Calculated properties

monoclinic potassium sodium molybdenum oxide KNaMo2O4 [#12]
functional: r2SCAN+U
lowest optical vibration at Γ in either order: 133 cm⁻¹
spin-phonon shift at Γ: 86 cm⁻¹

Cu3BO3 [R-3c]
functional: r2SCAN
electronic permittivity by r2SCAN: 5.56

cubic tantalum cobalt boride Ta3Co20B6 [#225]
functional: r2SCAN
volume: 10.0 Å³/atom

cubic Ti-Au-Al compound TiAuAl [#216]
functional: HSE06
calculated least direct gap: 1.23 eV

tetragonal Hf-Ta-Nb compound HfTa2Nb5 [#123]
functional: r2SCAN
phonon-limited resistivity at 300 K along the best direction in r2SCAN: 38.17 μΩ cm
ratio of the highest to the lowest resistivity by direction in r2SCAN: 1.71
phonon-limited resistivity at 77 K by Ziman's formula in r2SCAN: 8.65 μΩ cm
rise of the phonon-limited resistivity with temperature at 300 K in r2SCAN: 0.348 % per K
Drude lifetime of the electrons at 300 K in r2SCAN: 2.3 fs
plasma energy in r2SCAN: 6.88 eV

orthorhombic Ba2SiO3(TeO3) [#19]
functional: HSE06
net magnetic moment: 0.00 μB/atom

ternary skutterudite Ge3Ir2S3 [R-3], (31-42) surface
functional: r2SCAN+rVV10
surface energy: 1.53 J/m2

tetragonal Li-Nb-Ga compound LiNbGa2 [#123]
functional: r2SCAN
shear modulus: 78 GPa
Young's modulus: 190 GPa

cubic hafnium tungstate [#198]
functional: r2SCANh
electronic permittivity: 3.18
lowest optical vibration at Γ: 39 cm⁻¹
highest vibration at Γ, with the longitudinal shift: 1059 cm⁻¹

half-Heusler HfPtGe [#216], (100) slab
functional: r2SCAN
surface energy: 2.10 J/m2

rhombohedral barium titanium vanadium oxide BaTi4V6O24 [#148]
functional: r2SCAN+U
formation energy: -2.76 eV/atom

orthorhombic rhenium nitride ReN3 [#59]
functional: r2SCAN
density: 8.87 g/cm³
energy above competing phases: 516 meV/atom
cohesive energy: 4.96 eV/atom
states at Fermi level: 0.32 per eV per atom

monoclinic strontium manganese tungsten oxide Sr2MnWO6 [#14]
functional: r2SCAN
formation energy: -2.80 eV/atom

cubic Hf-Fe-Co compound Hf2FeCo [#225]
functional: r2SCAN
bulk modulus: 157 GPa

orthorhombic hafnium beryllium boride Hf2BeB3 [#25]
functional: the Boltzmann equation for a metal (r2SCAN, scaled by Ziman's formula, with PBEsol's spin-orbit correction)
phonon-limited resistivity at 77 K by Ziman's formula in r2SCAN, with any correction for spin-orbit coupling: 0.92 μΩ cm

InSCl [Pbca]
functional: HSE06
formation energy: -0.90 eV/atom